First-principles data

aluminium nitride (AlN), Au incorporated on the Al sublattice (Au_{Al}), charge -1, spin 1/2, about C3v symmetry, nucleus: N with 3 Al at 1.81 to 1.84 Å and 1 Au at 2.20 Å, 2.2 Å from the atom with the most spin, mean of 3 alike; PBEsol on HSE06 geometries; a_iso(¹⁴N) 1.68 MHz; dipolar hyperfine coupling T of ¹⁴N (A∥ = A_iso + 2T) 3.18 MHz; ¹⁴N nuclear quadrupole coupling constant 1.66 MHz; Voronoi spin population of the atom 0.063 electrons
hexagonal titanium (Ti) (space group No. 194), interstitial Ar diffusion, highest saddle on the diffusion path lying in the (001) plane, nearest neighbours of Ar: 6 Ti, host Ti displaced from lattice positions; r2SCAN meta-GGA (remark: rough, from a coarse k-mesh); relaxation volume ΔV_rel 22.9 Å3
cubic wolfram (W) (space group No. 229), Ta solute atom at an W lattice site, coherent TB on (112),; RPBE on r2SCAN geometries (remark: not checked against measurements); segregation energy at the site closest to the fault plane (negative = bound) 0.005 eV
the aqueous cleavage of the Si-N bond of Si(NH2)2F-NHSiH3 (a cluster model of silicon nitride) by H3PO4, 6 further explicit waters, etchant at 1 mol/L, associative path; ωB97M-V/SMD//B3LYP-D4 (remark: this method missed its lab check); E_el(INT3, adduct) − E_el(separated reactants) -145.1 kJ/mol; ΔE_elec of hydrogen-transfer TS4 relative to infinitely separated reactants -133.4 kJ/mol; ΔE_el for separated reactants → Int4 (adduct) -159.8 kJ/mol; E(TS5) − E(separated reactants), H transfer -159.9 kJ/mol; electronic energy of the 5th intermediate (adduct) minus the sum of the electronic energies of the isolated reactants -197.1 kJ/mol; relative electronic energy of TS6 (Si-N breaking) vs. separated reactants -154.4 kJ/mol
surface reaction HCO_ads → CH_ads + O_ads on HfN(100), Hf/N termination; optB88-vdW//rev-vdW-DF2 (remark: not checked against measurements); Δ_rE for separately adsorbed species -0.02 eV
In2O3 (Ia-3) with Ce on 6.25% of the In sites (1.9×10²¹ cm⁻³), periodic array of neutral dopants, site beside 6 O, at the undoped r2SCAN lattice, site symmetry 2, no spin-orbit coupling; TASK on r2SCAN geometries (remark: not checked against measurements; another form is close in energy, and other methods may prefer it; dopant states pin the Fermi level, so the carrier count is an estimate); mean energy of the lowest majority-spin Ce f level in the conduction band (above the valence band edge) 3.73 eV; bottom of the lowest majority-spin Ce f level in the conduction band (above the valence band edge) 3.72 eV; top of the lowest majority-spin Ce f level in the conduction band (above the valence band edge) 3.75 eV; filling of the lowest majority-spin Ce f level in the conduction band 70 %; share on Ce of the lowest majority-spin Ce f level in the conduction band 98 %
amorphous Si3N4 surface with 4.3 F/nm² and 4.3 NH/nm², etch step (*N)2(*NH)SiF + HF(g) → (*N)(*NH)SiF2 + *NH (HF breaking the Si-N back bond (to *N)), Si site with initial bond lengths Si-F 1.59 Å and Si-N 1.69, 1.80, 1.84 Å, breaking the 1.80 Å bond, 1.16 nm² cell; rev-vdW-DF2//r2SCAN+rVV10 (remark: not checked against measurements; a ligand bridges two atoms, which the equation doesn't show; its edge-sharing tetrahedra may be unusually reactive; one patch of a glass that a learned potential made; one site of one small amorphous model; the surface is metastable, as it has a lower form); energy of the product state with respect to the non-interacting reactants -0.09 eV
otherwise clean Si(001)-(2×1) with rebonded SB step edges, reaction CH3* + H* → CH4(g) (recombinative desorption) at the two atoms of the upper terrace's last dimer (Si-CH3 and Si-H), surface supercell of 4.73 nm²; r2SCAN+rVV10 (remark: the steps were kept buckled, though a level form with spins is lower in some methods); d(C–H) at the TS (bond formed) 1.37 angstrom; d(Si–C) at the TS (bond cleaved) 2.14 angstrom; d(Si–H) at the TS (bond cleaved) 2.02 angstrom; lower bound on the magnitude of the imaginary frequency at the transition state 1208 cm-1
magnesium monoxide (MgO), B incorporated on the O sublattice (B_{O}); HSE06 hybrid DFT; distance of the B atom from the lattice site, charge +5 1.78 angstrom
slab model of the orthorhombic Pca21 ZrO2 (010) surface (free-standing, 6 cation layers), top and bottom surfaces each with 1 adsorbed NH3 per 27 Å² cell, polar direction c; LDA on r2SCAN+rVV10 geometries (remark: not checked against measurements; the bare film is only metastable); energy of adsorption on the initially bare film, per NH3 (negative when energetically favoured) -1.786 eV
low quartz (silicon(IV) oxide), N–S complex (N_{O}–S_{O}), most stable configuration of each charge state; HSE06 hybrid DFT (remark: the supercell may bias an open shell's anisotropy; its two charges lie on unlike sites or axes; not checked against measurements); Fermi level above E_V at which the stable charge state changes between 0 and -1, for a hydrostatic volume change of -1.5% 3.701 eV; Fermi level above E_V at which the stable charge state changes between 0 and -1, for a hydrostatic volume change of +1.5% 3.672 eV; Fermi level above E_V at which the stable charge state changes between 0 and -1, with -2% biaxial strain in the (001) plane 3.712 eV; Fermi level above E_V at which the stable charge state changes between 0 and -1, with +2% biaxial strain in the (001) plane 3.645 eV; thermodynamic transition level (0/-1) relative to the valence band maximum, uniaxial stress along [100] giving -1% strain, energetically preferred orientation 3.687 eV; thermodynamic transition level (0/-1) relative to the valence band maximum, uniaxial stress along [100] giving +1% strain, energetically preferred orientation 3.662 eV
N interstitial defect near the interface between SiO2 and the underlying Si3N4, 1.2 Å from interface 1 in a-SiO2, bonded to 1 N for q = +3 and to 3 Si for q = -3; HSE06 hybrid DFT (remark: one site in one model; the defect moves or rebonds away from this site); total spin magnetisation in charge state 0 1 Bohr magnetons; d(N–Si), shortest bond of the N atom, q = 0 1.714 angstrom; intrinsic atomic orbital (IAO) partial charge of N in charge state 0 -1.15 e; max. Hirshfeld spin per atom (N, q = 0) 0.48 Bohr magnetons
beta-Ga2O3 (space group C2/m), vacancy of Ga next to interstitial H, on the Ga site with 4 O neighbours at a mean 1.84 Å, net spin 1 μB at charge -1 and 0 μB at charge -2, in a metastable form at charge -2; r2SCAN meta-GGA; configuration-coordinate difference ΔQ between the q = -1 and q = -2 equilibrium geometries 2.31 amu^½ Å; largest single-atom relaxation between charge states -1 and -2 0.16 angstrom
clean Al(111) surface, band of the symmetric C-H stretch of CH3 bonded to N (one mode per cell) at the reacting site after the step SiMe3(NMe2) → SiMe3* + NMe2*, simulation cell of 1.1 nm²; r2SCAN+rVV10 (remark: such values missed their lab check in r2SCAN+rVV10; the product may have lower forms); harmonic frequency 2906 cm-1; anharmonic wavenumber estimated from a Morse potential 2771 cm-1; harmonic wavenumber ν̃ of the deuterated analogue (D instead of H) 2089 cm-1
amorphous oxide of In and Zn in the atomic ratio 1:2, O atom (bonded to 1 In and 3 Zn; 2.67 Å from the defect) at an O vacancy (charge 0; the missing O was bonded to 2 In and 2 Zn; nearest metals Zn at 1.7 Å, In at 2.1 Å, In at 2.1 Å, Zn at 2.7 Å and Zn at 3.3 Å); LAK on r2SCAN geometries (remark: such values missed their lab check; a learned potential made the glass; it may ionize in a larger cell); NQCC C_Q for ¹⁷O -1.86 MHz
initially clean Cu(110) with 1.4 H atoms added per nm², recoil ejection of CuH from the surface, outward normal recoil on the CuH moiety as a whole, bridging ligands shared with neighbours included, surface coordination 7 Cu-Cu/2 H-Cu, Cu 0.51 Å down from the highest atom, 0.72 nm² surface cell, 0 K, 4.787 eV, one trajectory; r2SCAN molecular dynamics; net rise of the CuH over the first 151.06 fs 3.52 angstrom; net rise of the CuH over the first 195.06 fs 4.00 angstrom
hexagonal rhenium (Re) (space group No. 194), Fe replacing Re at the I_2 fault, (0001) plane,; r2SCAN meta-GGA; μ(Fe) at the nearest site to the fault plane 2.32 Bohr magnetons; magnetic moment of the iron atom at a site remote from the fault plane 2.29 Bohr magnetons
amorphous oxide of Ga and Zn in the atomic ratio 5:1, O atom (bonded to 2 Ga and 1 Zn at 1.86 to 2.01 Å), defect-free, melt-quenched sample 5; LAK on r2SCAN geometries (remark: such values missed their lab check; a learned potential made the glass); NQCC C_Q for ¹⁷O 5.12 MHz
hydroxylated m-HfO2(001) (7.6 bridging OH nm⁻²), reaction O-H* + O-TiCl3* → (O)2TiCl2* + HCl (later ligand exchange; following O-H* + TiCl4 → O-TiCl3* + HCl; the grafted Ti is bonded to two O and one OH of the surface), simulation cell of area 1.06 nm²; r2SCAN+rVV10; energy of the slab's highest occupied state with respect to vacuum prior to reaction -7.74 eV; lowest unoccupied eigenvalue of the slab prior to the step (E_vac = 0) -4.79 eV; highest occupied level of the slab relative to the vacuum level after the reaction and removal of any gaseous product -6.93 eV; slab LUMO energy relative to vacuum after the reaction step (any gaseous product removed) -4.43 eV
A-lanthanum(III) oxide, Hf–Y complex (Hf_{La}–Y_{La}), charge 0, spin 1/2, about C1 symmetry, nucleus: O with 1 Y at 2.22 Å and 3 La at 2.34 to 2.38 Å, 4.45 Å from the atom with the most spin, mean of 2 alike; r2SCAN on HSE06 geometries; ¹⁷O quadrupole coupling constant 0.63 MHz; Voronoi spin population of the atom 0.060 electrons
gaseous Zn(SMe), name: (methanethiolato)zinc; binary-encounter-Bethe (BEB) theory on G0W0 levels//ωB97X-D3(BJ) (remark: not checked against measurements); total electron impact ionisation cross-section at 8 eV 0.0217 Å²; total electron impact ionisation cross-section at 10 eV 0.593 Å²; total electron impact ionisation cross-section at 12 eV 1.54 Å²; total electron impact ionisation cross-section at 15 eV 3.02 Å²; total electron impact ionisation cross-section at 20 eV 5.43 Å²; total electron impact ionisation cross-section at 30 eV 8.59 Å²
cation–anion codoped Pca2₁ HfO2 (Sc on 6.25% of cation sites, H on 3.12% of anion sites), stress-free, Hf30Sc2O62H2 SQS supercell, one configuration; r2SCAN meta-GGA (remark: not checked against measurements); a lattice parameter 5.237 angstrom; b-axis length 5.027 angstrom; lattice constant c 5.063 angstrom
third transition state of the Ge-O bond rupture mechanism in the wet etching of GeO2 by aqueous HF2⁻ (cluster model Ge(OGeH3)(OH)2-OGeH3), 3 further explicit waters, etchant at 1 mol/L, associative path; at this point: Ge-O breaks; B3LYP-D4/C-PCM; Ge-O bond distance (bond to the leaving group) 2.767 angstrom; modulus of the imaginary frequency ω_i 75 cm-1
alpha-quartz GeO2 (space group P3121), Al on Ge's site next to Y on Ge's site, charge 0, atom: O with 1 O at 1.50 Å, 1 Al at 1.87 Å and 1 Y at 2.26 Å, bonded to the defect's own O; PBEsol ΔSCF on r2SCAN geometries (remark: such values missed their lab check; less sure, as charge may have moved towards the hole); O 1s core-level binding energy shift from the defect-free crystal 1.10 eV
silicon nitride wet-etch step in which water, aided by H3PO4, cleaves the Si-N bond of the model cluster Si(NH2)F2-N(SiH3)2 in aqueous solution, microsolvated by 3 extra waters, 1 mol/L etchant, associative route; ωB97M-V/SMD//B3LYP-D4 (remark: this method missed its lab check; the change with temperature is unreliable; probably overstates the barrier, as another protonated group would leave first; another of the molecules may react from a side branch more easily; ωB97M-V's Si-N barriers are far below those from measured etch rates); maximum Gibbs energy rise from the reactants or any minimum to a later transition state at 80 °C 51.2 kJ/mol; common logarithm of the transition-state theory (TST) rate per bond per second in 1 molar etchant at 80 °C 5.3; maximum Gibbs energy rise from the reactants or any minimum to a later transition state at 160 °C 58.1 kJ/mol; common logarithm of the transition-state theory (TST) rate per bond per second in 1 molar etchant at 160 °C 5.9
F at the Ru(0001)/TiN(001) coincidence interface, substituting on the most compressed Ru site, one solute atom per 1.01 nm², matched at 16:11 surface cells, rotated by 4.3°, TiN strained by 3.1% and -0.2%; r2SCAN meta-GGA (remark: not checked against measurements; an idealized interface, with no sites tried inside the TiN); impurity segregation energy with respect to the substitutional position in bulk Ru (negative = attractive) -1.20 eV
reaction RhCp(CO)2* → Rh(CO)2* + (Cp)* on Rh(211) precovered with 7.9 O per nm², A = 1.78 nm²; RPBE//rev-vdW-DF2 (remark: the layer rearranges into a higher form than its reference, and a lower one may exist; an adsorbate's ring lies on the surface, and has nearly left its metal; the reactant is unbound in this method, so this means little); activation energy from the adsorbed reactant 0.70 eV
the aqueous equilibrium [Hf(OH)4(H2O)2] + C7H6O2 ⇌ [Hf(C7H5O2)(OH)3(H2O)2] + H2O, ligand, in any protonation state: benzoate; r2SCAN-D4/SMD//B3LYP-D4 with 12 explicit outer waters (remark: not checked against measurements, and ωB97M-V/SMD's mean absolute error on binding constants is 2.5 log units); logarithm of the equilibrium constant (log_10 K) at 25 °C 6.6
a single Zr adatom on bare tetragonal W2N(001), of the β-Mo2N type; transition-state theory on r2SCAN+rVV10 with rev-vdW-DF2's prefactor (remark: this method missed its lab check on barriers; the slab's magnetism may be an artefact; the surface is metastable, as it has a lower form); k_hop per path along the easiest direction (T = 25 °C) 9.6e-07 s⁻¹; k_hop per path along the easiest direction (T = 100 °C) 0.0047 s⁻¹; k_hop per path along the easiest direction (T = 250 °C) 75 s⁻¹; k_hop per path along the easiest direction (T = 400 °C) 16000 s⁻¹
Ge vacancy near the interface of pseudomorphic Si on Si0.75Ge0.25(001), 2.1 Å into the Si0.75Ge0.25 from interface 1, site bonded to 4 Si; HISS (remark: one site in one model; a nearby site is lower; a lower state of another sort isn't counted; the same calculation in HSE06 missed its lab check); spacing of the (q/q−1) and (q+1/q) charge transition levels, U_eff = ε(q/q−1) − ε(q+1/q), at q = +1 0.39 eV; spacing of the (q/q−1) and (q+1/q) charge transition levels, U_eff = ε(q/q−1) − ε(q+1/q), at q = 0 0.29 eV; spacing of the (q/q−1) and (q+1/q) charge transition levels, U_eff = ε(q/q−1) − ε(q+1/q), at q = -1 0.37 eV
Al(CH3)Cl2 adsorbed on Al-terminated Ni2Al3(10-11); rev-vdW-DF2; shortest bond from adsorbate Al to surface Al 2.54 angstrom; closest Cl(ads)–Al(surf) contact 2.38 angstrom; aluminum–carbon bond length in the adsorbate 1.96 angstrom; carbon–hydrogen bond length in the adsorbate 1.10 angstrom; aluminum–chlorine bond length in the adsorbate 2.37 angstrom
α-TeO2 (space group P41212), Er on Te's site; r2SCAN with HSE06 band edges (remark: a further charge may be stable; this method missed its lab check); most positive stable charge 2 e; lowest charge state that is stable -1 e